the reaction TiCp2* + H* → Ti(Cp)* + CpH* on Si/Ti-terminated Ti5Si3(0001) by rev-vdW-DF2 (remark: the program warned about an electronic state; the saddle is only one stage's, and another may be higher; a much lower path may exist; DFT didn't follow the whole path) => Ti-C distance in the transition state (breaking bond) 2.53 Å, C-H distance in the transition state (forming bond) 1.60 Å, magnitude of the transition state's imaginary frequency (rigid slab) 827 cm-1, net Bader charge on the adsorbate in the transition state -0.85 e, zero-point correction to the forward barrier 0.11 eV
the reaction Ti(CH3)Cl* → TiCl* + CH3* on Si/Ti-terminated C54-TiSi2(131) (axes a < b < c) by rev-vdW-DF2 (remark: the surface itself rearranges) => Ti-C distance in the transition state (breaking bond) 3.85 Å, magnitude of the transition state's imaginary frequency (rigid slab) 27 cm-1, net Bader charge on the adsorbate in the transition state 0.02 e, zero-point correction to the forward barrier -0.03 eV